formula & space group & theory & result \\
\hline
HfRu4Zn2Ge & P4/mmm & DFT-r2SCAN & average QTAIM charge of Hf 1.63 e; average QTAIM charge of Ru -0.60 e; average QTAIM charge of Zn 0.28 e; average QTAIM charge of Ge 0.21 e \\
monoclinic C$_{2}$H$_{12}$Br$_{4}$HgN$_{2}$O & P2$_{1}$/m & r²SCAN+rVV10 & average QTAIM charge of N -1.13 e; average QTAIM charge of H 0.37 e; average QTAIM charge of Hg 0.70 e; average QTAIM charge of C 0.28 e; average QTAIM charge of O -1.22 e; average QTAIM charge of Br -0.56 e \\
cubic Ru$_{4}$InSb$_{12}$ & Im$\bar{3}$ & DFT-r2SCAN & average QTAIM charge of Ru -0.49 e; average QTAIM charge of In 0.53 e; average QTAIM charge of Sb 0.12 e \\
tetragonal Au$_{2}$PtAl & P4mm & DFT-r2SCAN & average QTAIM charge of Au -0.43 e; average QTAIM charge of Pt -1.32 e; average QTAIM charge of Al 2.19 e \\